{"compound": "NbAs", "space_group": "I41md", "system": "+1.5% uniaxial strain along [100]", "method": "DFT (PBEsol)", "c [Å]": 11.53, "density [g/cm^3]": 8.090, "mean nearest-neighbour (NN) spacing [Å]": 2.606, "shortest Nb nearest-neighbour distance [Å]": 2.600, "distance from niobium to the furthest atom in its first coordination sphere [Å]": 2.617, "mean transverse normal strain [%]": -0.517, "experimental value": "unstrained NbAs (NbAs type, I41md): a = 3.452, c = 11.68 Å; unstrained NbAs (tetragonal, I41md): density 7.93 g/cm³"}